First-principles data

Compound & Space group & Case & Method & Remark & Result & experiment \\
\hline
FeSb2Se4 & No. 12 & - & r2SCAN+rVV10 & - & density ρ 5.76 g/cm3; energy relative to competing phases 39 meV/atom; cohesive energy per atom 3.32 eV atom⁻¹ & - \\
ScMgB & P-3m1 & - & DFT-r2SCAN & - & density ρ 2.66 g/cm3; energy relative to competing phases 21 meV/atom; cohesive energy per atom 4.42 eV atom⁻¹; DOS at EF 0.66 per eV per atom & - \\
KMo3Se3 & No. 176 & - & DFT-r2SCAN & - & cell volume per atom 23 Å³/atom & - \\
MgTa2O6 & Pbcn & - & DFT-r2SCAN & - & rigidity modulus 84 GPa; E-modulus 213 GPa & - \\
Sr16ZrGe15O48 & Fm-3m & - & r2SCANh & - & theoretical energy gap 2.4 eV & - \\
BeZnSn2As4 & No. 82 & substitutional Fe impurity at the Sn site & the study of a defect (r2SCAN, against HSE06's band edges) & - & formation energy of the defect with the Fermi level at mid-gap, under growth conditions that favour it 0.86 eV; defect formation energy E_f (most stable site, EF at mid-gap, growth conditions favoring the defect) 0.86 eV & - \\
ScGe2 & No. 63 & (130) face & DFT-PBEsol & - & work function Φ 4.1 eV & - \\
Sr7LaBi16O48 & No. 162 & - & DFT-HSE06 & - & theoretical energy gap 0.0 eV & - \\
GeSe2 & No. 43 & - & DFT-HSE06 & - & theoretical direct gap Eg^dir 2.51 eV; theoretical electronic band gap Eg with SOC included 2.41 eV & GeSe2 (P21/c): band gap = 2.5 eV (crystalline); GeSe2 (amorphous): optical gap = 2.24 eV (298 K, approximate) \\
Sr4IrZn3 & Pmm2 & - & DFT-PBEsol & - & rigidity modulus 15 GPa; E-modulus 40 GPa & - \\
T1-Mo5Si3 & - & - & DFT-PBEsol & - & theoretical energy gap 0.0 eV & band gap = 0 eV (metallic, no gap) \\
kesterite-type Ag2ZnGeS4 & - & - & DFT-HSE06 & - & theoretical energy gap 2.2 eV & Ag2ZnGeS4 (tetragonal, I-42m): band gap = 2.5 eV \\
Ba2Ti5O9 & No. 123 & - & DFT-r2SCAN & - & density ρ 5.56 g/cm3; energy relative to competing phases 41 meV/atom; cohesive energy per atom 6.46 eV atom⁻¹; DOS at EF 0.24 per eV per atom & - \\
In6S7 & P21/m & (10-2) surface & r2SCAN+rVV10 & - & specific surface energy 0.4 J m⁻² & - \\
SbBO3 & No. 15 & - & r2SCAN+rVV10 & - & formation enthalpy -1.9 eV atom⁻¹ & - \\
CeIr3Si2 & No. 74 & - & DFT-r2SCAN & the magnetic order is undecided & magnetic moment per atom 0.1 Bohr magnetons per atom & - \\